DFT results

Formula & Space group & Case & Method & Remark & Hole effective mass (harmonic mean over directions) [mₑ] \\
\hline
Ge3N4 & P31c & - & RPBE & - & 1.354 \\
Ga$_{2}$AlN$_{3}$ & No. 71 & uniaxially strained by +0.5% along [001] & optB88-vdW & - & 0.593 \\
Bi$_{2}$ScAlO$_{6}$ & No. 123 & - & mBJ & doubtful & 1.512 \\
α-caesium antimony chloride & No. 150 & at a pressure of 6 GPa & revPBE+D3(BJ) & - & 0.819 \\